Computed values

Compound; Functional; Remark; Common logarithm of the reaction equilibrium constant at 25 °C
reaction [VOF3(HF)(H2O)] + HF ⇌ [VF5(H2O)] + H2O in aqueous solution; LC-ωPBE-D3(BJ)/SMD//B3LYP-D4 with no outer waters; not checked against measurements, and ωB97M-V/SMD's mean absolute error on binding constants is 8.1 log units; -14.4